Compound, Symmetry, Case, Theory, Remark, Result
4H-SiC, P63mc, "vacancy of C next to a vacancy of C, on the quasi-cubic site of C and the quasi-cubic site of C, net spin 0 μB at charge 0 and 1 μB at charge -1", DD-r2SCAN, such values missed their lab check, "Franck–Condon relaxation energy in charge state 0 after a vertical transition from charge state -1 0.49 eV; electron–phonon coupling strength (Huang–Rhys factor) in charge state 0, from the geometry of charge state -1 12; effective phonon energy ħΩ in charge state 0, along the 0/-1 configuration coordinate 36 meV; Franck–Condon relaxation energy in charge state -1 after a vertical transition from charge state 0 0.44 eV; electron–phonon coupling strength (Huang–Rhys factor) in charge state -1, from the geometry of charge state 0 11; effective phonon energy ħΩ in charge state -1, along the 0/-1 configuration coordinate 36 meV"
diamond cubic Si, -, "substitutional Pd dopant neighboring a H interstitial defect, spin-polarized, total moment 1 μB at charge state 0 and 0 μB at charge state -1", hybrid DFT (HSE06), the spin is unsure; such values missed their lab check, Franck–Condon relaxation energy in charge state 0 after a vertical transition from charge state -1 0.19 eV; Franck–Condon relaxation energy in charge state -1 after a vertical transition from charge state 0 0.19 eV
monoclinic HfO2, -, "Rh interstitial defect, spin-polarized, total moment 1 μB at charge state +2 and 0 μB at charge state +1", DFT (r2SCAN), such values missed their lab check, "Franck–Condon relaxation energy in charge state +2 after a vertical transition from charge state +1 0.85 eV; electron–phonon coupling strength (Huang–Rhys factor) in charge state +2, from the geometry of charge state +1 24; effective phonon energy ħΩ in charge state +2, along the +2/+1 configuration coordinate 28 meV; Franck–Condon relaxation energy in charge state +1 after a vertical transition from charge state +2 0.93 eV; electron–phonon coupling strength (Huang–Rhys factor) in charge state +1, from the geometry of charge state +2 24; effective phonon energy ħΩ in charge state +1, along the +2/+1 configuration coordinate 31 meV"
InGaZnO4, "P2/m, No. 10", "missing In atom neighboring a missing O atom, ordered cations, In-site coordination 6 O (2.19 Å mean) and O-site coordination 3 In + 1 Zn (2.12 Å mean), magnetic moment 1 μB at charge +2 and 2 μB at charge +1, metastable structure in charge state +2", DD-r2SCAN, may be a broken-symmetry spin state; one charge is never the lowest (negative U); from an extrapolated curve; such values missed their lab check, "Franck–Condon relaxation energy in charge state +2 after a vertical transition from charge state +1 1.05 eV; electron–phonon coupling strength (Huang–Rhys factor) in charge state +2, from the geometry of charge state +1 32"
beta-Si3N4, -, "Se at the N position, at the N site with 3 Si neighbors (average distance 1.74 Å), spin moment 0 μB in the +1 charge state and 1 μB in the 0 charge state, with the 0 charge state in a metastable structure", hybrid DFT (HSE06), one charge is never the lowest (negative U); from an extrapolated curve; such values missed their lab check, "Franck–Condon relaxation energy in charge state 0 after a vertical transition from charge state +1 1.24 eV; electron–phonon coupling strength (Huang–Rhys factor) in charge state 0, from the geometry of charge state +1 21"
quartz (SiO2), "P3221, No. 154", "Os at the Si position, overall spin moment 3 μB when the defect charge is -1, 2 μB when it is -2, metastable arrangement when it is -1", hybrid DFT (HSE06), such values missed their lab check, "Franck–Condon relaxation energy in charge state -1 after a vertical transition from charge state -2 1.37 eV; electron–phonon coupling strength (Huang–Rhys factor) in charge state -1, from the geometry of charge state -2 57; effective phonon energy ħΩ in charge state -1, along the -1/-2 configuration coordinate 19 meV; Franck–Condon relaxation energy in charge state -2 after a vertical transition from charge state -1 1.27 eV; electron–phonon coupling strength (Huang–Rhys factor) in charge state -2, from the geometry of charge state -1 38; effective phonon energy ħΩ in charge state -2, along the -1/-2 configuration coordinate 27 meV"
CuAu-type In0.5Ga0.5As, -, "Ir at the Ga position, spin-polarized, total moment 1 μB at charge state +1 and 2 μB at charge state 0", HISS, the spin is unsure; such values missed their lab check, "Franck–Condon relaxation energy in charge state +1 after a vertical transition from charge state 0 0.18 eV; electron–phonon coupling strength (Huang–Rhys factor) in charge state +1, from the geometry of charge state 0 13; effective phonon energy ħΩ in charge state +1, along the +1/0 configuration coordinate 13 meV; Franck–Condon relaxation energy in charge state 0 after a vertical transition from charge state +1 0.18 eV; electron–phonon coupling strength (Huang–Rhys factor) in charge state 0, from the geometry of charge state +1 13; effective phonon energy ħΩ in charge state 0, along the +1/0 configuration coordinate 13 meV"
wurtzite GaN, -, "Li at the Ga position neighboring a missing N atom, spin-polarized, total moment 0 μB at charge state +1 and 1 μB at charge state 0", DD-r2SCAN, one charge is never the lowest (negative U); such values missed their lab check, "Franck–Condon relaxation energy in charge state +1 after a vertical transition from charge state 0 0.96 eV; electron–phonon coupling strength (Huang–Rhys factor) in charge state +1, from the geometry of charge state 0 42; effective phonon energy ħΩ in charge state +1, along the +1/0 configuration coordinate 20 meV; Franck–Condon relaxation energy in charge state 0 after a vertical transition from charge state +1 1.05 eV; electron–phonon coupling strength (Huang–Rhys factor) in charge state 0, from the geometry of charge state +1 42; effective phonon energy ħΩ in charge state 0, along the +1/0 configuration coordinate 23 meV"
corundum (Al2O3), -, "P at the Al position, spin-polarized, total moment 0 μB at charge state 0 and 1 μB at charge state -1", HISS, such values missed their lab check, "Franck–Condon relaxation energy in charge state 0 after a vertical transition from charge state -1 2.69 eV; electron–phonon coupling strength (Huang–Rhys factor) in charge state 0, from the geometry of charge state -1 46; effective phonon energy ħΩ in charge state 0, along the 0/-1 configuration coordinate 54 meV; effective phonon energy ħΩ in charge state -1, along the 0/-1 configuration coordinate 46 meV; free-to-bound emission linewidth at 0 K (hole capture in charge state -1) 0.60 eV"